First-principles data

At the transition-state theory on PBEsol level, a single Os adatom on Al(111) (remark: the same calculation in r2SCAN+rVV10 missed its lab check on barriers; it's partly embedded in the top layer; the prefactor is assumed, and may be tenfold off) shows a rate per path of hopping in the easiest direction (25 °C) of 14000 s⁻¹, a rate per path of hopping in the easiest direction (100 °C) of 980000 s⁻¹, a rate per path of hopping in the easiest direction (250 °C) of 1.3e+08 s⁻¹ and a rate per path of hopping in the easiest direction (400 °C) of 2.1e+09 s⁻¹.
At the r2SCAN-D4//ωB97X-D3(BJ) (ωB97X-V for some structures) level, the entrance-channel complex of the gas-phase Ru(CO)₃ + SiHCl₃ → RuH(SiCl₃)(CO)₃ oxidative addition (singlet) (remark: not checked against measurements) shows an enthalpy at 298 K relative to the separated reactants of -75.4 kJ/mol.
At the ωB97X-D3(BJ) level, the transition state of the gas-phase reaction Ru(cyclo[CHCHCHCHN])(EtCp) + SiH(OSiH3)3 → RuH(cyclo[CHCHCHCHN]) + Si(OSiH3)3(cyclo[C(CH2CH3)CHCHCHCH]) (singlet path, step 2 of 2; second reactant: a molecular model of a hydride; surface modeled: silica) shows a magnitude of the imaginary frequency of 140 cm-1, a Ru-Si distance (additional bond between the two reactants) of 2.67 Å, a Ru-Si Mayer bond order (additional bond between the two reactants) of 0.34 and a total Hirshfeld charge on the first reactant's atoms of 0.36 e.
At the r2SCAN+rVV10 level, the etch step (*Ge)2GeF2 + HCl(g) → (*Ge)GeClF2 + *GeH (HCl breaking the Ge-Ge back bond; once the site has reacted with 1 HF) on Ge(111) with a monolayer of H (one on each outermost Ge atom) (1.25 nm² cell) shows a change in the cell's outward dipole (at the transition state, from the surface before the step) of -0.16 e Å, a Hirshfeld charge of the reacting Cl atom (at the transition state) of -0.08 e, a Hirshfeld charge of the reacting H atom (at the transition state) of -0.01 e and a change in the cell's outward dipole (with the products adsorbed, from the surface before the step) of -0.14 e Å.
At the PBEsol on HSE06 geometries level, Lu replacing Hf adjacent to Nb replacing Hf in monoclinic hafnium oxide (space group P2₁/c) (charge -1, spin 1/2, about C1 symmetry, nucleus: Nb with 7 O at 2.00 to 2.27 Å, part of the defect and with the most spin) shows a net spin on the atom (in its Voronoi cell) of 0.678 electrons.
At the r2SCAN+rVV10 level, praseodymium-doped tetragonal HfO₂ (space group P42/nmc) with Pr on 18.8% of its cation sites and compensating vacancies on 4.69% of its O sites (stress-free, one quasi-random Hf26Pr6O61 cell) (remark: the tetragonal cell is distorted, and is tetragonal only on average; nearer to cubic than to tetragonal) shows an effective coordination number of Pr of 7.4, a mean bond length of Pr of 2.418 Å, an effective coordination number of Hf of 6.5, a mean bond length of Hf of 2.132 Å, an effective coordination number of O of 3.3 and a mean bond length of O of 2.158 Å.
According to DD-PBE0 on HSE06 geometries, B replacing C adjacent to Be replacing Si in 4H-silicon carbide (space group P6₃mc) (4H polytype, charge 0, spin 1/2, on the hexagonal site of Si and the quasi-cubic site of C, about Cs symmetry, nucleus: Si with 4 C at 1.86 to 1.90 Å, 3.68 Å from the atom with the most spin, mean of 2 alike) (remark: this charge is never the stable one; probably depends on the cell's size) has a net spin on the atom (in its Voronoi cell) of 0.002 electrons.
According to r2SCAN-D4/SMD//B3LYP-D4, the cleavage of the Si–O bond of Si(OH)F₂-OH by F⁻ in water (3 further explicit waters, etchant at 1 mol/L, associative path) (remark: this method missed its lab check; the change with temperature is unreliable) has a log10 of the Eyring rate per bond in s⁻¹ (80 °C, 1 mol/L of etchant) of 2.8.